DFT results

formula & symmetry & case & theory & remark & result \\
\hline
SiO$_2$(101) (α-cristobalite, 4.9 single SiOH/nm²) & - & HfCl4 adsorbed, 1.63 nm² supercell, gas pressure 10 Pa & transition-state theory on rev-vdW-DF2//r2SCAN+rVV10 & not checked against measurements & common logarithm of the fraction of sites occupied by the intact molecule at equilibrium at 250 °C, disregarding reactions -5.8 \\
underdense amorphous InGaZnO$_4$ of density 5.53 g/cm³ & - & Zn atom (bonded to 5 O; 2.57 Å from the defect) at interstitial H (charge -1; as a hydroxyl; nearest metals Zn at 2.4 Å, Zn at 2.6 Å, In at 2.8 Å, Zn at 3.2 Å and In at 3.3 Å) & LAK on r2SCAN geometries & such values missed their lab check; a learned potential made the glass; metals trap two of the electrons, and in HSE06 such forms are almost never as stable as charge +1 & ⁶⁷Zn quadrupole coupling constant (C_Q) 17.0 MHz \\
electron-induced ion-pair dissociation of gaseous V(SiH$_3$)$_3$ into SiH$_3$⁻ and rearranged V(SiH$_3$)$_2$⁺ & - & - & PBE0-D3(BJ)//ωB97X-D3(BJ) & not checked against measurements & reaction threshold energy from thermochemistry at 0 K 6.00 eV \\
gas-phase dissociation Hf(MeCp)Me(OMe) → HfMe(OMe) + MeCp & - & - & r2SCAN-D4//ωB97X-D3(BJ) & not checked against measurements & bond cleavage energy at 0 K 4.64 eV \\
amorphous Al$_2$O$_3$ film surface with an areal OH density of 7.2/nm² & - & reaction O-H* + MoO2Cl2 → O-MoO2Cl* + HCl at a full inhibitor layer of HCOOH (bound by HCOOH + OH* → CHO2* + H2O; 4.5 per nm²), 1.11 nm² supercell, gas pressure 10 Pa & transition-state theory on HSE06-D3(BJ)//r2SCAN+rVV10 & not checked against measurements; an unconfirmed saddle; one patch of a glass that a learned potential made; the slab has a lower form; with estimated vibrations & log10 of the net rate per site in s⁻¹ at 250 °C, ignoring competing reactions -6.5; log10 of the net rate per site in s⁻¹ at 400 °C, ignoring competing reactions -5.2; log10 of the net rate per site in s⁻¹ at 550 °C, ignoring competing reactions -4.4 \\
adsorbate-free Cu (111) facet & - & surface Cu atom (bonded to 9 Cu, and to C and Al of the adsorbate; 0.2 Å above the adsorbate-free surface's top heavy atom) beside intact adsorbed AlMe3, adsorption density 1.14 nm⁻² & r2SCAN+rVV10 & - & smallest bonded Cu–Cu distance 2.55 Å; longest Cu–Cu bond length 2.66 Å; d(Cu–C_ads) 2.18 Å; d(Cu–Al_ads) 2.52 Å \\
PH$_3$ adsorbed on the (111) facet of CoSi$_2$ with Si as the terminating layer & - & - & optB88-vdW//rev-vdW-DF2 & the same calculation in rev-vdW-DF2 missed its lab check on binding energies & ΔG$_{ads}$ (harmonic approximation, 200 °C, 10 Pa) 0.10 eV; ΔG$_{ads}$ (harmonic approximation, 300 °C, 10 Pa) 0.35 eV; ΔG$_{ads}$ (harmonic approximation, 400 °C, 10 Pa) 0.59 eV \\
the gas-phase dissociation ZnCl(OAc) → Zn(OAc) + Cl & - & - & ωB97M-V//ωB97X-D3(BJ) & not checked against measurements & bond cleavage energy at 0 K 4.46 eV \\
RuAl (ruthenium monoaluminide) & Pm$\bar{3}$m, cubic & Ru vacancy at the antiphase boundary on (112), shift vector 1/2[11$\bar{1}$], laterally offset from the ideal fault structure & DFT-r2SCAN & not checked against measurements; may be too low, as whole planes slid & ΔE$_{seg}$ (site adjacent to the fault plane, nearest position, negative = segregation favored) -0.114 eV \\
gas-phase DEA reaction RhFCl2 + e⁻ → RhCl2⁻ + F & - & - & r2SCAN-D4//ωB97X-D3(BJ) & not checked against measurements & reaction threshold energy from thermochemistry at 0 K 0.15 eV \\
β-trisilicon tetranitride & - & phosphorus substituting for nitrogen, charge -1, spin 1/2, on the N site with 3 Si at a mean 1.74 Å, about C1 symmetry, nucleus: Si with 4 N at 1.73 to 1.75 Å, 3.16 Å from the atom with the most spin & DFT-HSE06 & this charge is never the stable one; the isotropic part lacks core polarization & ²⁹Si principal hyperfine coupling constant (smallest in magnitude) -78.7 MHz; ²⁹Si hyperfine parameter A$_2$ (principal values ordered by magnitude) -79.0 MHz; ²⁹Si A-tensor eigenvalue of greatest magnitude -89.9 MHz \\
Si (elemental silicon) & - & pair made of substitutional boron and oxygen at an interstitial site, charge state -1 & DFT-r2SCAN & such values missed their lab check; one k-point can split like atoms by about 0.3 eV; the frozen core may make Si's shifts 10 to 20% too large & Si 2p binding-energy shift from the defect-free crystal in the initial-state approximation (average of 2 atoms 3.7 Å from the defect center) -0.46 eV; initial-state Si 2p core-level binding energy shift relative to the pristine crystal for an atom 4.4 Å from the defect center -0.32 eV; Si 2p binding-energy shift from the defect-free crystal in the initial-state approximation (average of 2 atoms 4.5 Å from the defect center) -0.34 eV; initial-state Si 2p BE shift vs. pristine bulk (one atom at 4.7 Å from the defect center, lower-valued of 2 distinct environments there) -0.38 eV; initial-state Si 2p core-level shift (CLS, binding-energy scale) from pristine bulk for one atom in the shell 4.7 Å from the defect center, higher in value of the shell's 2 site classes -0.29 eV; initial-state Si 2p core-level binding energy shift relative to the pristine crystal for an atom 5.1 Å from the defect center -0.37 eV \\
one Sb atom on suspended single-layer 1H-WSe$_2$ with two adjacent Se2 double vacancies, each an empty column & - & at the saddle point for penetration through the sheet & r2SCAN+rVV10 & - & distance from the sheet's mid-plane 0.64 Å; q$_{Bader}$(Sb) -0.24 e; μ_Sb (Hirshfeld) 0.05 μ_B; net spin moment 1 μ_B; r$_{min}$(Sb–W) 2.54 Å; deformation energy, E$_{def}$, of the 2D sheet 3.43 eV \\
the gas-phase dissociative ionization e⁻ + HfF2(OH) → HfF2 + OH⁺ + 2 e⁻ & - & - & r2SCAN-D4//ωB97X-D3(BJ) & not checked against measurements; the spin-orbit correction may lower a closed shell slightly too much & reaction threshold energy from thermochemistry at 0 K 18.70 eV \\
amorphous In-Ga-Zn-O (In:Ga:Zn = 2:1:1) & - & In atom (bonded to 6 O; 3.89 Å from the defect) at an O vacancy (charge +2; the missing O was bonded to 1 In, 1 Ga and 2 Zn; nearest metals Zn at 1.9 Å, In at 2.4 Å, Zn at 2.8 Å, Ga at 2.8 Å and Ga at 3.6 Å) & DFT-r2SCAN & not checked against measurements; a learned potential made the glass; includes a lasting rearrangement of the glass; without the cell's charged background, about 0.2 eV higher per unit of positive charge; with the core hole its sign may differ & ΔE$_B$(In 1s, initial state) with respect to the pristine-film In average 0.36 eV; initial-state In 1s core-level binding energy shift relative to the same atom in the defect-free structure 0.48 eV \\
gaseous B(SiH3)2 & - & name: bis(silyl)boron & PBE0-D3(BJ)//ωB97X-D3(BJ) & not checked against measurements & vertical IE 7.61 eV; adiabatic ionisation energy 7.36 eV; vertical electron affinity (VEA) 1.33 eV; adiabatic electron affinity 1.71 eV; negative-ion vertical detachment energy 1.94 eV \\
ZnO (zinc monoxide) & - & fluorine substituting for oxygen, +1 charge state, 1 × 10²⁰ defects per cm³, excluding phonon scattering by free carriers & HSE06 (partly with r2SCAN force constants) + T-matrix and Boltzmann transport & the same calculation in r2SCAN missed its lab check on dopants that give free carriers; the defect's scattering is probably a little low; the longest shear waves are probably too slow & mean defect scattering rate of 0.5 THz phonons 0.0053 ns⁻¹; mean defect scattering rate of 1 THz phonons 0.084 ns⁻¹ \\
rutile-structured TiO$_2$ with Ti-site Zr substitution (1 in 16 f.u.) & - & stress-free, space group Fmm2, the ideal rutile cell's axes a ≤ b & DFT-PBEsol & the same calculation in r2SCAN+rVV10 missed its lab check; functionals disagree on whether it's polar; the cell is polar, so this may be a frozen ferroelectric's response; undoped rutile TiO2 comes out much too soft & a-axis soft-mode frequency 33 cm⁻¹; soft-mode frequency along the b axis 33 cm⁻¹; soft-mode wavenumber along c 70 cm⁻¹; relative contribution of the soft mode to the lattice dielectric constant along a 0.35; fractional soft-mode contribution to ε$_{ion}$ along b 0.35; soft-mode fraction of the ionic dielectric tensor component ε$_{ion}$,cc 0.30 \\
gaseous AsMe2(SiH3) & - & - & PBE0-D3(BJ) & - & permanent electric dipole moment 1.07 D; energy of the highest-lying occupied molecular orbital -6.71 eV; theoretical ε$_{LUMO}$ − ε$_{HOMO}$ 6.46 eV; ZPE correction to the electronic energy 259.6 kJ/mol; S⦵(298 K) 367 J/(mol K); harmonic frequency of the strongest IR band 855 cm⁻¹ \\
bare (0001) face of ruthenium & - & isopropoxodimethylaluminium adsorbed on a full inhibitor layer of acetic acid (bound by AcOH → C2H3O2* + ½ H2; 7.6 per nm²), 1.57 nm² supercell, gas pressure 10 Pa & transition-state theory on optB88-vdW//r2SCAN+rVV10 & not checked against measurements; the inhibitors move aside, over an unknown barrier; with estimated vibrations & common logarithm of the fraction of sites occupied by the intact molecule at equilibrium at 250 °C, disregarding reactions -5.3 \\
H-covered GaN(0001) surface with (2×2) periodicity and N adatoms & - & neutral Sc atom on Ga's site, cell cross-section 1.05 nm² parallel to the surface & r2SCAN+rVV10 & - & mean length of the Sc atom's bonds to the host (in the top atomic layer (a covered site)) 2.04 Å; mean length of the Sc atom's bonds to the host (in the top atomic layer (a site that bears an adatom)) 2.12 Å; average bond length between Sc in the third atomic layer and its host neighbors 2.13 Å; mean length of the Sc atom's bonds to the host (in the fifth atomic layer) 2.06 Å \\
monoclinic hafnium(IV) oxide & - & molybdenum at an interstitial site, net spin moment: 1 μB for charge +5, 2 μB for charge +4 & DFT-r2SCAN & the spin is unsure; an unsure charge correction; such values missed their lab check & Franck–Condon relaxation energy in charge state +5 after a vertical transition from charge state +4 0.86 eV; Huang–Rhys factor in charge state +5, starting from the geometry of charge state +4 19; 1D effective phonon energy ħΩ, charge +5, +5/+4 CCD 36 meV; Franck–Condon relaxation energy in charge state +4 after a vertical transition from charge state +5 0.90 eV; Huang–Rhys factor in charge state +4, starting from the geometry of charge state +5 21; 1D effective phonon energy ħΩ, charge +4, +5/+4 CCD 36 meV \\
aqueous [Cu(C2O4)(OH)(H2O)2]⁻ & - & square pyramidal, doublet, ligand bound by 2 carboxyl O; ligand, in any protonation state: oxalate & B3LYP-D4/C-PCM with 12 explicit outer waters & - & average Cu–O bond distance for coordinated carboxy groups 1.998 Å; ⟨r(Cu–O$_{OH}$)⟩ 1.935 Å; average Cu–OH₂ bond length 2.197 Å; number of solute–outer water hydrogen bonds with the solute as donor 5; H-bond count with outer waters (solute as acceptor) 7 \\
decomposition of chemisorbed or physisorbed TiNBr$_2$ to surface-bound TiNBr and Br on N/Ti-terminated TiN(100) & - & - & rev-vdW-DF2 & this method puts whole depositions too far uphill & ΔE$_{rxn}$ (species adsorbed separately) 1.13 eV \\